Compound; Symmetry; Method; Electronic contribution to the relative permittivity at the HSE06 level
SrZrN2; R-3m; HSE06, on the structure from r2SCAN; 7.80
monoclinic NaSbS2; C2/c; HSE06, on the structure from r2SCAN; 6.56
Cs2SbF7; Fm-3m; HSE06, on the structure from r2SCAN; 2.20
Cs6W2MoO12; Fddd; HSE06, on the structure from r2SCAN; 2.48